DFT results

Task: estimate the PBE result for Li3PSe3S (Cm).
Answer: avg. NN distance (S) 2.073 Å and avg. NN distance (Se) 2.239 Å

Task: estimate the PBEsol result for CsErSe3S (Aem2) (remark: not the ground state).
Answer: avg. NN distance (S) 2.266 Å

Task: estimate the PBE result for RbAlHf2S4O2 (Cmmm).
Answer: avg. NN distance (S) 2.410 Å

Task: estimate the PBEsol result for Cs4Hg2TeS3 (Pm).
Answer: avg. NN distance (S) 2.321 Å and avg. NN distance (Te) 2.582 Å

Task: estimate the PBE result for Ag2P2Te5S (C2).
Answer: avg. NN distance (S) 2.133 Å and avg. NN distance (Te) 2.577 Å

Task: estimate the r2SCAN+D3(BJ) result for YTaSe5S (Pm).
Answer: avg. NN distance (S) 2.196 Å and avg. NN distance (Se) 2.475 Å

Task: estimate the PBE result for Cu2Se3S (Pm).
Answer: avg. NN distance (S) 2.225 Å and avg. NN distance (Se) 2.315 Å

Q: What does PBEsol give for K4Se5S (Cm)?
A: The avg. NN distance (S) is 2.270 Å and the avg. NN distance (Se) is 2.352 Å.

Q: What does r2SCAN give for RbBS3 (P21/c)?
A: The avg. NN distance (S) is 1.924 Å.

Task: estimate the PBE result for Tl3AsSe2S (Cm).
Answer: avg. NN distance (S) 2.267 Å and avg. NN distance (Se) 2.437 Å

Task: estimate the r2SCAN result for Ag4Zn2Si2S5O3 (P1).
Answer: avg. NN distance (S) 2.142 Å

Task: estimate the PBE result for Li2Sb2SeS3 (Pm).
Answer: avg. NN distance (S) 2.449 Å and avg. NN distance (Se) 2.706 Å